hybrid DFT (HSE06) predicts that the (100) facet of SrAs (Immm) (6.9 Å thick) has a computed minimum direct band gap of 0.601 eV.